Computed values

RPBE ΔSCF on r²SCAN+rVV10 geometries run on clean (110) surface of molybdenum, surface Mo atom (bonded to 10 Mo, and to C and O of the adsorbate; 0.1 Å above the adsorbate-free surface's top heavy atom) beside intact adsorbed acetic acid, adsorbate coverage of 0.89 per nm² finished: core-level Mo 3d5/2 binding energy (from the Fermi level, calibrated to one measured line) = 227.78 eV, core-level Mo 3d5/2 binding-energy shift (relative to the substrate's own line) = -0.12 eV